Computed values

crystal	space group	case	method	remark	result
Sr₃BN₃	P4/mmm	gap: HSE06, wavelength: 589, thickness: 500	r2SCAN with independent particles and HSE06's gap	-	spread of the onset of absorption between polarisations 0.31 eV; absorption coefficient at 589 nm 2.34 per μm; limiting solar efficiency of a film 500 nm thick 17.7 %; electronic permittivity by independent particles 5.00
LaNi₄In	F-43m	Hᵢ center	r2SCAN	-	binding energy of one added H atom 0.44 eV; volume that one added H atom takes up 4.6 Å³; change of the cell's net moment with one H atom added 0.00 μB
Sc in a dilute Cu–Sc alloy at 245 °C	-	-	VASP (PBE)	-	solute-vacancy binding energy 0.227 eV; solute's relaxation volume 10.2 Å³; activation energy of the solute's diffusion 1.59 eV; log10 of the solute's D in cm²/s -17.49
KTeO₂F	P1	-	r2SCAN	-	volume 18.7 Å³/atom
Hf2Tl2S	P-3m1	-	r2SCAN	-	volume 21.8 Å³/atom
NbFeP	Pnma	-	r2SCAN	-	density 7.91 g/cm³; energy above competing phases -49 meV/atom; cohesive energy 5.61 eV/atom; states at Fermi level 0.26 per eV per atom
CaAuBi	F-43m	-	r2SCAN+rVV10	-	net moment 0.00 μB/atom
TbIn(PO₄)₂	I-4m2	-	r2SCAN	-	density 5.54 g/cm³; energy above competing phases 31 meV/atom
BaEuO₂	P4/nmm	-	the free ion's multiplets	-	free f ion's effective moment at 300 K 7.9 μB
Gd2Fe2I	P-6m2	face: (0 0 1)	PET-OMat, on slabs that it relaxed and DFT didn't	-	mean surface energy of the equilibrium shape, from slabs that a learned potential alone relaxed 0.30 J/m²; share of the equilibrium shape on its main form of face, from slabs that a learned potential alone relaxed 57 %; flatness of the equilibrium shape, from slabs that a learned potential alone relaxed 1.97; elongation of the equilibrium shape, from slabs that a learned potential alone relaxed 1; sphericity of the equilibrium shape, from slabs that a learned potential alone relaxed 0.86; share of the equilibrium shape on {001}, from slabs that a learned potential alone relaxed 43 %
K2Ru3Rh3P5	I-4m2	(001) surface	r2SCAN+rVV10	-	surface energy 0.57 J/m2
Hg in GaN	-	-	VASP (HSE06 on PBE+U geometries)	-	level above the valence edge 0.9931 eV; barrier to hole capture 0.605 eV; DLTS peak temperature 569 K; luminescence energy 2.06 eV
AuGa2	Fm-3m	-	PBE	-	net moment 0.00 μB/atom
BP, doped with 10^18.82 cm⁻³ Be, grown at 1100 °C with anion share 0.3 and 10^−1 bar of hydrogen, annealed at 700 °C	-	-	HSE (25% exact exchange, 33% in cubic BN) defect energies in mass action	-	log10 of the holes per cm³ 18.52; log10 of the compensating charge per cm³ 13.05; log10 of the solubility per cm³ 19.06; supersaturation -0.132 eV
CsSiN₂H	C2/c	-	r2SCAN	-	volume 15.9 Å³/atom
half-Heusler NbCoSb	-	-	PBEsol	-	energy of formation -0.26 eV/atom
CuZnBr3	C222	-	HSE06	-	calculated least direct gap 2.97 eV
K₂Cu₉S₆	Amm2	-	r2SCAN	-	energy of formation -0.45 eV/atom
ErAsSe	Pnma	-	r2SCAN	4f moments left out	net moment 0.00 μB/atom
ScNiP	P-6m2	-	r2SCAN	-	volume 14.8 Å³/atom
CsI2Br	Pnma	-	r2SCAN+rVV10	-	volume 42.5 Å³/atom
Heusler Cu2ZrAl	Fm-3m	(111) surface	PBE	-	surface energy 1.73 J/m2
HgFe₁₂O₁₃Cl₁₂	P-1	-	r2SCAN+U+rVV10	-	calculated band gap 2.09 eV
GdHTe	P-6m2	-	r2SCAN	-	density 7.86 g/cm³; energy above competing phases -112 meV/atom; cohesive energy 4.21 eV/atom